- rutile titania (P4₂/mnm), Mn interstitial (Mnᵢ), with the pure elements as reservoirs: r2SCAN with HSE06 band edges (remark: a lower state may be missing; not checked against measurements) formation energy ΔE_f with the Fermi level at the center of the bandgap -3.50 eV, most stable charge state with the Fermi level at midgap 4 e
- monoclinic HfO₂(-111) hydroxylated to 2.3 bridged and 2.3 terminal OH groups/nm², C atom (bonded to 2 H, N and C) of intact adsorbed (3-aminopropyl)triethoxysilane, coverage 0.76 per nm²: PBEsol ΔSCF on r2SCAN+rVV10 geometries (remark: not checked against measurements; partly dissociated, with a bond stretched by over 18%; a bond of the surface opens) core-level C 1s binding-energy shift (relative to C bonded to 2 H, N and C in gaseous APTES) 0.04 eV
- rearranged OH-bearing amorphous InGaZnO₄ surface at an adsorbed HF coverage of 0.9 nm⁻², reaction HF(g) → HF(surface, split or whole), 1.16 nm² cell: HSE06//r2SCAN+rVV10 (remark: not checked against measurements; one patch of a glass that a learned potential made) mean reaction energy between zero coverage and this coverage -1.23 eV
- titanium lead carbide (Ti₂PbC) (P6₃/mmc), (10-11) top surface, current along [-12-10], single crystal with fully diffuse surfaces: r2SCAN + a Boltzmann size-effect model (remark: not checked against measurements; its bulk resistivity comes from a calculation that missed its lab check) square-wire resistivity at 295 K and 5 nm linewidth 29.6 micro-ohm cm, square-wire resistivity at 295 K and 10 nm linewidth 21.9 micro-ohm cm, square-wire resistivity at 295 K and 20 nm linewidth 18.1 micro-ohm cm
- a-InGaZnO (In:Ga:Zn = 4:2:3), Ga atom (with a share of the trapped electrons; neighbours O at 1.87, 1.90 and 1.97 Å; nearest metal In at 2.65 Å; 1.51 Å from the defect) at an O vacancy (charge 0; the missing O was bonded to 1 In and 2 Ga; nearest metals Ga at 1.5 Å, In at 1.7 Å, Ga at 2.9 Å, In at 3.0 Å and Zn at 3.2 Å): r2SCAN meta-GGA (remark: not checked against measurements; a learned potential made the glass; with the core hole its sign may differ) Ga 1s XPS binding energy shift (initial-state approximation) referenced to the mean of all Ga sites in the defect-free film 0.18 eV, initial-state gallium 1s core-electron binding energy minus that of the same atom without the defect 0.19 eV
- gas-phase dissociation FeCp(CO)2 → Fe(CO)2 + Cp: B2GP-PLYP-D3(BJ)//ωB97X-D3(BJ) (remark: not checked against measurements; spin-contaminated) bond dissociation energy at 0 K 3.99 eV
- P21/c Hf₀.₅Zr₀.₅O₂ co-doped with 6.25% Ga and 6.25% Sc on the cation sublattice, charge-compensated by vacancies on 3.12% of O sites, stress-free, one quasi-random Hf14Zr14Ga2Sc2O62 cell: HSE06 hybrid DFT (remark: not checked against measurements) smallest pseudocubic lattice constant 5.124 angstrom, second-longest pseudocubic lattice parameter 5.157 angstrom, max(a_pc, b_pc, c_pc) 5.303 angstrom
- the Σ59 (553)[1-10] symmetric tilt grain boundary in CsCl-type RuAl: r2SCAN meta-GGA nearest-neighbour Al–Al spacing (minimum) 2.51 angstrom, minimum Al-Ru distance 2.33 angstrom, nearest-neighbour Ru–Ru spacing (minimum) 2.49 angstrom
- B2* → 2 B* on Mo(110): harmonic transition-state theory on optB88-vdW//rev-vdW-DF2 (remark: the same calculation in rev-vdW-DF2 missed its lab check on barriers; the saddle has no imaginary mode on a rigid slab) log10(k_1/s⁻¹), forward step, T = 200 °C 7.6, log10(k_1/s⁻¹), forward step, T = 300 °C 8.6, log10(k_1/s⁻¹), forward step, T = 400 °C 9.3, log10 of the reverse rate constant in s⁻¹ at 300 °C, per site at unit coverages 11.0
- superlattice built from repeated rutile TiO₂/SnO₂ (100) bilayers, 1 and 1 cation planes in turn, stress-free, space group Cmm2, the ideal rutile cell's axes, single domain at 0 K and fixed strain: GGA-PBEsol (remark: the same calculation in r2SCAN+rVV10 missed its lab check; undoped rutile TiO2 comes out much too soft) lowest principal static dielectric constant 19.5, intermediate principal value of the static permittivity tensor 25.7, ε_static (largest eigenvalue) 42.4
- C₂H₂* dissociation into CHC* and H* on the Si-terminated C49-TiSi₂(021) surface (a < c < b): rev-vdW-DF2 (remark: this method missed its lab check) transition-state energy relative to the adsorbed reactant 0.50 eV, transition-state energy referenced to the vapor-phase reactant -1.92 eV
- single Ni-for-Ta substitution 1.3 Å under the terminating Al plane of Al₃Ta(110): BEEF-vdW on rescaled rev-vdW-DF2 geometries (remark: the same calculation in rev-vdW-DF2 missed its lab check on pure metals) E_sub (Ni replacing Ta, vs. solid Ta and FM solid Ni) 0.96 eV, E_segr from a like site at 4.0 Å depth to this site (negative if exothermic) 0.16 eV
- O-covered Ir(111) (0.25 ML, fcc sites, 2×2), Cl atom (in ClGe; bonded to Ge) of reacted GeCl4 (split into ClGe (on Ir) and 3 × Cl (on Ir)), coverage 0.98 per nm²: PBEsol ΔSCF on r2SCAN+rVV10 geometries (remark: its lab check passed, but had no case like this; other products may be lower) Cl 2p3/2 core-level binding energy (CLBE, Fermi-level reference, aligned to one measured peak) 198.34 eV
- a-InGaZnO (In:Ga:Zn = 1:3:2), O atom (bonded to 1 In and 2 Ga; 3.10 Å from the defect) at an O vacancy (charge 0; the missing O was bonded to 1 In, 1 Ga and 1 Zn; nearest metals Ga at 1.4 Å, Zn at 1.6 Å, In at 2.4 Å, Ga at 3.1 Å and In at 3.4 Å): HSE06 on r2SCAN geometries (remark: such values missed their lab check; a learned potential made the glass) ¹⁷O C_Q 5.38 MHz
- polar Pca2₁ ZrO₂ containing Gd on 6.25% of cation sites together with compensating O-site vacancies on 1.56% of O sites, (001) film at -3% biaxial strain, one quasi-random Zr30Gd2O63 cell, single domain, axis 1 the long one and 3 along the polarization as counted from fluorite: GGA-PBEsol (remark: not checked against measurements) elastic constant C44 67 GPa, elastic constant C55 79 GPa, elastic constant C66 123 GPa
- α-cristobalite SiO₂(101) surface with 4.9 single silanol groups per nm², band of the Si-O stretch of O bonded to Hf and Si (mixed with the motion of the slab's own bonds; one mode per cell) at the reacting site after the step O-H* + Hf(MeCp)2Me(OMe) → O-Hf(MeCp)2(OMe)* + CH4, 1.6 nm² cell: r2SCAN+rVV10 (remark: the product may have lower forms) average length of the stretching bonds 1.596 angstrom, k_∥ (Cartesian, interatomic, along the bond) 28.7 eV/Å², band composition (share of the assigned motion) 43 %
- alpha-aluminium oxide (R-3c), Cd dopant on an Al site (CdAl): DD-RSH-CAM (remark: this charge state isn't settled) d_min(Cd–O), q = +2 2.03 angstrom, off-center displacement of Cd (charge state +2) 0.36 angstrom, d_min(Cd–O), q = +1 2.02 angstrom, off-center displacement of Cd (charge state +1) 0.27 angstrom, d_min(Cd–O), q = -1 2.04 angstrom, off-center displacement of Cd (charge state -1) 0.28 angstrom
- pristine Co(0001), ordered monolayer of the carboxylic acid C3H6O2 (R-COOH → RCOO* + ½ H2, R = ethyl): BEEF-vdW on rev-vdW-DF2 geometries (remark: not checked against measurements; a small difference, which magnifies errors) incremental reaction energy per added molecule (3.81 → 4.76 nm⁻², negative if exothermic) -1.1 eV, incremental reaction energy per added molecule (4.76 → 5.44 nm⁻², negative if exothermic) 0.2 eV
- an isolated pair of neutral N and Pd atoms, lowest electronic state found, spin-unrestricted: scalar-relativistic r2SCAN (remark: spin-contaminated, so the true ground state's may differ) excess of α over β electrons at an interatomic distance of 0.15 Å 1
- bare Pt(111), reaction Ru(chd)(CO)3 → C9H7O3Ru* + H* (by C-H scission; Ru(chd)(CO)3 = tricarbonyl(1,3-cyclohexadiene)ruthenium), 1.07 nm² cell: RPBE//r2SCAN+rVV10 (remark: r2SCAN+rVV10 missed its lab check on barriers; its electronic state is in doubt; the adsorbed molecule has a nearly broken bond) transition-state energy relative to the adsorbed state 0.65 eV
- CH₂C(O)CHCCH/IrAl(110) with mixed Al/Ir termination: RPBE//rev-vdW-DF2 (remark: the same calculation in rev-vdW-DF2 missed its lab check) formation energy relative to CH₄(g), H₂O(g) and H₂(g) 7.06 eV
- Cl/Si(100)-(2×1) with Cl-Si-Si-Cl dimers, etch step (*Si)2(*SiCl)SiCl + Br2(g) → (*Si)2SiBrCl + *SiBrCl (Br2 breaking the Si-Si dimer bond), 1.18 nm² cell: HSE06-D3(BJ)//r2SCAN+rVV10 (remark: r2SCAN+rVV10 missed its lab check on barriers; a ligand bridges two atoms, which the equation doesn't show; a lower path may exist) reverse barrier 1.15 eV
- β-Si3N4(0001) with 6.0 NH2 and 6.0 NH per nm², etch step (*N)2(*NH)Si(SH) + HF(g) → (*N)2(*NH)SiF + H2S(g) (HF replacing SH), 1.50 nm² cell: transition-state theory on HSE06-D3(BJ)//r2SCAN+rVV10 with a CCSD(T) cluster correction (remark: r2SCAN+rVV10 missed its lab check on barriers) log₁₀[r(1 Torr, 25 °C)/s⁻¹] for reaction from the gas phase (r per free site) -25.4, log₁₀[r(1 Torr, 250 °C)/s⁻¹] for reaction from the gas phase (r per free site) -13.4, log₁₀[r(1 Torr, 600 °C)/s⁻¹] for reaction from the gas phase (r per free site) -7.0, decadic logarithm of the barrier-crossing rate constant in s⁻¹ from the adsorbed state at 25 °C -21.2, decadic logarithm of the barrier-crossing rate constant in s⁻¹ from the adsorbed state at 250 °C -6.9, decadic logarithm of the barrier-crossing rate constant in s⁻¹ from the adsorbed state at 600 °C 0.7
- the reaction cyclo[CH(SiCl)CHCHCHCH]* → cyclo[CH(Si)CHCHCHCH]* + Cl* on Ni-terminated δ-Ni2Si(100) (axes b < a < c): harmonic transition-state theory on RPBE//rev-vdW-DF2 (remark: no saddle, as the path falls straight to the products) log10(k_1/s⁻¹), forward step, T = 200 °C 12.1, log10(k_1/s⁻¹), forward step, T = 300 °C 12.1, log10(k_1/s⁻¹), forward step, T = 400 °C 12.1, log10 of the reverse rate constant in s⁻¹ at 300 °C, per site at unit coverages 10.1